a-InGaZnO₄ model prepared by cooling at 3 K/ps, O atom (neighbours Ga at 1.85 Å (which has 4 O), Ga at 1.88 Å (4 O), Ga at 1.89 Å (4 O)), defect-free, melt-quenched sample 5, broadened by 1 eV, energy scale aligned to the experimental peak of ZnO | r²SCAN with half a core hole (remark: such values missed their lab check; a learned potential made the glass) | O K-edge absorption onset at a cross section of 0.25 Mb 533.28 eV | O K-edge absorption centroid position in the 528–548 eV window 539.39 eV | O K-edge absorption peak energy (single peak) 539.0 eV
initially bare Si(100), with buckled dimers (p(2×2)), then modified (added Cl: 10.2 per nm²), recoil ejection of Cl from the surface, kick along the outward normal to the Cl atom, which has 1 Cl-Si bond to the surface and is outermost, 1.18 nm² cell at 0 K | r²SCAN (remark: this method missed its lab check on differences between elements' cohesive energies) | frozen-geometry removal energy E_rem of neutral Cl 4.32 eV
substitutional Sc on the Rh site 0.8 Å below the Si-terminated (011) surface of MnP-type RhSi, off-site relaxation of Sc, indices for a cell with b < a < c | rev-vdW-DF2 | height of Sc relative to the top atomic plane of the clean surface 0.40 angstrom | Sc displacement from the ideal lattice site 1.24 angstrom | Sc–Si NN distance 2.65 angstrom | Sc–Rh NN distance 2.67 angstrom | Bader charge on Sc 1.41 e | greatest distance moved by a host atom 0.23 angstrom
a-Ga-Zn-O (cation ratio Ga:Zn = 1:2), Zn atom (with a share of the trapped electrons; neighbours O at 1.90, 2.10 and 2.15 Å; nearest metal Zn at 2.37 Å; 1.97 Å from the defect) at an O vacancy holding one H (charge -1; as H on metal; the missing O was bonded to 4 Zn; nearest metals Zn at 1.8 Å, Zn at 1.8 Å, Zn at 2.0 Å, Zn at 2.2 Å and Ga at 3.1 Å) | HSE06 ΔSCF on r²SCAN geometries (remark: not checked against measurements; a learned potential made the glass; it may ionize in a larger cell; metals trap two of the electrons, and in HSE06 such forms are almost never as stable as charge +1; without the cell's charged background, about 0.2 eV higher per unit of positive charge) | Zn 2p chemical shift in binding energy, referenced to the average of all Zn sites in the defect-free film -0.56 eV
a-In-Ga-O (cation ratio In:Ga = 3:1), In atom (bonded to 6 O; 3.01 Å from the defect) at an O vacancy holding two H (charge +2; as one H on metal and a hydroxyl; the missing O was bonded to 2 In and 2 Ga; nearest metals Ga at 1.8 Å, In at 2.4 Å, Ga at 2.4 Å, In at 2.4 Å and Ga at 3.4 Å) | r²SCAN (remark: not checked against measurements; a learned potential made the glass; without the cell's charged background, about 0.2 eV higher per unit of positive charge; with the core hole its sign may differ) | initial-state ΔBE(In 1s) vs. the In mean in the defect-free film 0.12 eV | initial-state In 1s core-level shift (CLS) from the same atom's binding energy in the pristine structure -0.11 eV
solid Gd(hmds)(C5Me5)2, molecular crystal, space group P-3, 6 formula units per primitive cell, hypothetical packing copied from the La analogue | r²SCAN+rVV10//rev-vdW-DF2 (remark: the same calculation in rev-vdW-DF2 missed its lab check on differences between like compounds) | electronic energy change on sublimation (no vibrational terms) 152.3 kJ mol⁻¹ | Δ_subH at 298 K (approximated by static Δ_subE − 2RT) 147.3 kJ mol⁻¹
monoclinic HfO₂ (space group P2₁/c, no. 14), complex of a niobium-for-hafnium substitution and interstitial fluorine (Nb_Hf–Fᵢ), charge +1, spin 1/2, about C1 symmetry, nucleus: O with 1 F at 2.09 Å, 3 Hf at 2.18 to 2.23 Å and 1 O at 2.23 Å, with the most spin | PBEsol on HSE06 geometries | isotropic ¹⁷O hyperfine constant A_iso -42.3 MHz | axial component of the ¹⁷O hyperfine tensor, (A∥ − A_iso)/2 -94.3 MHz | ¹⁷O quadrupolar coupling constant CQ -8.67 MHz | atomic spin population (Voronoi partitioning) 0.592 electrons
reaction Pt(CH3)3(Cp)* + H* → Pt(CH3)3* + CpH* on Pt(111) | harmonic transition-state theory on RPBE//rev-vdW-DF2 (remark: only an estimate, as no saddle converged) | log10 of the forward rate constant in site⁻¹ s⁻¹ at 200 °C and unit coverages 5.6 | log10 of the forward rate constant in site⁻¹ s⁻¹ at 300 °C and unit coverages 7.0 | log10 of the forward rate constant in site⁻¹ s⁻¹ at 400 °C and unit coverages 8.1 | lg(k_rev/s⁻¹) at 300 °C, site-normalised, unit coverages -6.2
reaction Ir(MeCp)(chd)* → Ir(cyclo[C(CH2)CHCHCHCH])(chd)* + H* on Ir(111) precovered with 5.6 CO per nm², 1.61 nm² cell, chd: 1,3-cyclohexadiene | r²SCAN+rVV10//rev-vdW-DF2 (remark: the same calculation in rev-vdW-DF2 missed its lab check on clean surfaces' barriers; includes a transfer of charge that depends on the cell, and is probably overstated) | barrier height from the adsorbed reactant to the transition state 0.48 eV
single Bi adatom at an A step (with a square microfacet) of Zn(0001) | transition-state theory on RPBE with r²SCAN+rVV10's prefactor (remark: the same calculation in r2SCAN+rVV10 missed its lab check on barriers) | terrace site-to-site jump frequency per path at 25 °C 4.4e+10 s⁻¹
Ti₅Si₃ (space group P6₃/mcm, no. 193), hafnium-for-titanium substitution (Hf_Ti), most stable of the symmetry-inequivalent sites | optB86b-vdW on r²SCAN geometries (remark: not checked against measurements) | heat of solution of hafnium (references: bulk Hf and bulk Ti) -0.07 eV
Ru2Al3 (space group I4/mmm), Co migration by the vacancy mechanism, on Ru's site, paired with a vacancy of Ru | RPBE on r²SCAN geometries (remark: not checked against measurements; an upper bound; activation energies built on it missed their lab check) | Em in the (001) plane 2.96 eV | upper limit on the migration energy for diffusion in all three dimensions 5.56 eV | highest transition-state energy among the impurity hops, referenced to the ground-state impurity–vacancy complex 2.61 eV
one Cr atom on free-standing pristine monolayer 1H-WSe₂, at 2% biaxial tension | HSE06+rVV10 on r²SCAN+rVV10 geometries (remark: the same calculation in r2SCAN+rVV10 missed its lab check) | depth of the deepest binding site below the free-atom energy (positive if bound) 0.80 eV | ETS (through-sheet penetration, free atom = 0) 1.26 eV
luzonite Ga3AlAs4 (space group P-43m), Ni on Al's site, an ordered alloy | r²SCAN | QTAIM charge of the Ni atom with the defect in the 0 charge state 0.37 e | QTAIM charge of the Ni atom with the defect in the -1 charge state 0.37 e | QTAIM charge of the Ni atom with the defect in the -2 charge state 0.19 e
ordered GeSe₀.₂₅S₀.₇₅ (space group P1̄, no. 2), aluminum-for-germanium substitution (Al_Ge), ordered alloy, Wyckoff position 2i, coordinated by 3 S at an average distance of 2.44 Å | DD-RSH-CAM (remark: a charge may not be stable; this method missed its lab check) | (+1/0) donor level above the valence band 0.78 eV | donor ionization energy (+1/0) 0.80 eV | acceptor ionization energy (0/-1) 0.81 eV | (0/-1) acceptor level below the conduction band 0.76 eV
a-In-Zn-O (cation ratio In:Zn = 2:1), Zn atom (bonded to 4 O; 3.81 Å from the defect) at an O vacancy (charge +2; the missing O was bonded to 3 In and 1 Zn; nearest metals In at 2.0 Å, Zn at 2.4 Å, In at 2.5 Å, In at 2.6 Å and Zn at 3.2 Å) | HSE06 on r²SCAN geometries (remark: such values missed their lab check; a learned potential made the glass) | QCC C_Q for Zn-67 -21.8 MHz
protonolysis reaction Nb(OH)Cl₄(g) + H₂O(g) → Nb(OH)₂Cl₃(g) + HCl(g) | PW6B95-D3(BJ)//ωB97X-D3(BJ) (remark: the same calculation in ωB97M-V missed its lab check on transition metals' reaction enthalpies) | ΔH of reaction at 298 K -1.5 kJ mol⁻¹
zincblende GaP, antisite gallium on the phosphorus sublattice (Ga_P), charge +1, spin 3/2, about Td symmetry, nucleus: Ga with 4 P at 2.35 to 2.37 Å, 5.97 Å from the atom with the most spin, mean of 12 alike | PBEsol on HSE06 geometries (remark: the ground state is unsure; the isotropic part lacks core polarization) | isotropic hf interaction constant a of ⁶⁹Ga 13.0 MHz | ⁶⁹Ga anisotropic hyperfine parameter b (A∥ = a + 2b) 1.98 MHz
α-cristobalite SiO2(101) with 4.9 single silanols per nm², reaction O-H* + AlH3(NMe3) → O-AlH2(NMe3)* + H2 (first ligand exchange), 1.63 nm² cell | rev-vdW-DF2//r²SCAN+rVV10 (remark: not checked against measurements) | adsorption energy prior to reaction (negative values indicate binding) -0.74 eV | energy of the separated products relative to the separated reactants -1.93 eV | energy of the separated products relative to the separated reactants for the best site identified -2.07 eV | reaction energy from isolated reactants to adsorbed products (before desorption) -1.99 eV | gaseous product desorption energy 0.06 eV
tetragonal SrTiO₃, tungsten-for-titanium substitution (W_Ti), charge +1, spin 1/2, about C1 symmetry, nucleus: Ti with 6 O at 1.88 to 2.02 Å, 3.92 Å from the atom with the most spin | HSE (remark: hardly checked against measurements for such a metal; much of the isotropic part may be the PAW potential's error; some of the distortion may be the host's own; the orbital term is left out, and may be large) | ⁴⁷Ti Fermi contact term a_iso 4.36 MHz
reaction Hf(N(CH3)2)3(Cp)* → Hf(cyclo[CCHCHCHCH])(N(CH3)2)3* + H* on Hf/N-terminated HfN(100) | RPBE//rev-vdW-DF2 (remark: the reactant is unbound in this method, so this means little) | barrier height from the adsorbed reactant to the transition state 0.61 eV
TaC (space group Fm3̄m, no. 225), dissolved Bi, Δμi ≤ 0 and vacancy E_f ≥ 0 as the only bounds on the rich limits, no limits from other compounds | r²SCAN (remark: this method missed its lab check; this route is in doubt) | equilibrium activation energy for diffusion by the Ta vacancy mechanism, relative to its most stable site (Ta-rich limit) 7.42 eV | activation energy for Ta-vacancy-mediated diffusion at equilibrium under C-rich conditions, referenced to the most stable site 6.79 eV
CuInP₂S₆-type CuInP₂Se₆ monolayer, +2% equibiaxial strain, geometry optimization from a polar initial guess, dipole moment upward | LDA (remark: not checked against measurements) | lattice constant a 6.429 angstrom | thickness between the outermost atomic planes 3.42 angstrom | out-of-plane polarization P_2D (positive upward) 2.73 pC/m | change in electrostatic potential from the vacuum below to the vacuum above 0.308 V | average in-plane 2D stress σ_2D, tensile positive 1.64 N/m
WSe2, recoiling W atom, 2H polytype, bonded to 6 Se, 150-atom cell at 0 K, at r2SCAN+rVV10's lattice, kicked along [-0.32 1 -0.68 -0.47], 16° from pointing at a bonded neighbour, on a line that passes 0.7 Å from the Se atom 2.4 Å ahead, one trajectory after a recoil of 29.7 eV | r²SCAN molecular dynamics | kinetic energy of the primary knock-on atom at 1062.24 fs 0.21 eV | kinetic energy of the primary knock-on atom at 1587.24 fs 0.06 eV
MoP (space group P-6m2), interstitial O, most stable site, O next to 3 Mo and 6 P | r²SCAN | O vibrational energy ħω (lowest of three modes, frozen host lattice) 37 meV | O LVM energy (middle of 3 modes, fixed host) 76 meV | ħω_max of the three O modes (fixed host) 76 meV
BaSnO₃ (space group Pm3̄m, no. 221), cubic perovskite, uniaxial tension along [100], lateral stresses relaxed | r²SCAN (remark: on a k-mesh that may miss the band edges; past the first instability in r2SCAN) | calculated energy gap Eg at tensile strain ε = 22.5% 0.30 eV | calculated energy gap Eg at tensile strain ε = 25% 0.20 eV | calculated energy gap Eg at tensile strain ε = 27.5% 0.12 eV | calculated energy gap Eg at tensile strain ε = 30% 0.00 eV
Mo₂C (space group Pbcn, no. 60), vacancy-assisted chromium migration, replacing molybdenum, paired with a molybdenum vacancy, with a < c < b | RPBE on r²SCAN geometries (remark: not checked against measurements; activation energies built on it missed their lab check) | migration energy along [100] 2.60 eV | upper bound on the migration barrier within the (010) plane 2.60 eV | upper limit on the migration energy for diffusion in all three dimensions 2.68 eV | highest transition-state energy among the impurity hops, referenced to the ground-state impurity–vacancy complex 2.24 eV
amorphous GeO2, one N2 molecule, at one cell's bottleneck, in a ring of 11 Ge and 11 O atoms, centred 1.72 Å from the nearest atom of the undisturbed glass, closest contact N to O 2.57 Å | r²SCAN+rVV10 (remark: not checked against measurements; a learned potential made the glass; the top is approximate, as no saddle converged) | overall permeation barrier along the optimal minimum-energy path (MEP) through the glass, referenced to the isolated gas species 1.25 eV | overall diffusion barrier along the optimal minimum-energy path (MEP) through the glass, referenced to the lowest-energy site 1.51 eV | ΔZPE (permeation barrier) 0.05 eV
amorphous In-Ga-Zn oxide (In:Ga:Zn = 1:4:1), Ga atom (neighbours O at 1.89, 1.91, 1.99 and 2.06 Å; H at 1.58 Å; nearest metal In at 2.99 Å; 1.58 Å from the defect) at an O vacancy holding one H (charge -1; as H on metal; the missing O was bonded to 2 Ga; nearest metals Ga at 1.9 Å, Ga at 2.3 Å, Zn at 2.6 Å, Ga at 2.9 Å and Zn at 3.0 Å) | HSE06 ΔSCF on r²SCAN geometries (remark: not checked against measurements; a learned potential made the glass; metals trap two of the electrons, and in HSE06 such forms are almost never as stable as charge +1; without the cell's charged background, about 0.2 eV higher per unit of positive charge) | Ga 2p chemical shift in binding energy, referenced to the average of all Ga sites in the defect-free film -0.18 eV
amorphous Ta₂O₅ with 4.7 OH groups/nm², surface O atom (bonded to H and 3 Ta; 2.6 Å below the adsorbate-free surface's top heavy atom) beside the adsorbed product of the step O-H* + O-Ta(NtBu)(NEt2)2* → (O)2Ta(NtBu)(NEt2)* + HNEt2 (earlier: Ta(NtBu)(NEt2)3 binds at O-H and loses NEt2 as HNEt2), adsorption density 0.79 nm⁻² | HSE06 ΔSCF on r²SCAN+rVV10 geometries (remark: its lab check passed, but had no case like this; one small patch, and a learned potential made the glass; the surface is metastable, as it has a lower form; the product may have lower forms) | O 1s binding energy (referenced to the vacuum level of the adsorbate-free surface, calibrated to one measured line) 536.70 eV | O 1s BE shift from the substrate signal 1.39 eV
a-Ga-Zn-O (cation ratio Ga:Zn = 5:1), Ga atom (with a share of the trapped electrons; neighbours O at 1.85, 1.90, 1.98 and 2.34 Å; nearest metal Ga at 2.39 Å; 4.15 Å from the defect) at interstitial H (charge -1; as a hydroxyl; nearest metals Ga at 2.4 Å, Zn at 2.5 Å, Zn at 2.5 Å, Ga at 2.6 Å and Ga at 2.7 Å) | r²SCAN (remark: not checked against measurements; a learned potential made the glass; metals trap two of the electrons; includes a lasting rearrangement of the glass; without the cell's charged background, about 0.2 eV higher per unit of positive charge; with the core hole its sign may differ) | initial-state ΔBE(Ga 1s) vs. the Ga mean in the defect-free film -0.06 eV | initial-state Ga 1s core-level shift (CLS) from the same atom's binding energy in the pristine structure -0.19 eV
Si₀.₅Ge₀.₅(100) with Si–OH and Ge–H on every dimer, alternating sides along the dimer row, N atom (in C8H25N4Zr; bonded to H, 2 C and Zr) of reacted Zr(NMe2)4 (turned into C8H25N4Zr (with H from the slab, on O)), adsorption density 0.82 nm⁻² | r²SCAN ΔSCF on r²SCAN+rVV10 geometries (remark: its lab check passed, but had no case like this; one random arrangement of the alloy; other products may be lower) | N 1s binding energy (referenced to the vacuum level of the adsorbate-free surface, calibrated to one measured line) 404.31 eV